[r2SCAN-D4//ωB97X-D3(BJ)] gas-phase dissociative electron attachment e⁻ + ZnCl(StBu) → ZnCl + StBu⁻ (remark: not checked against measurements): thermochemical threshold energy at 0 K = 1.38 eV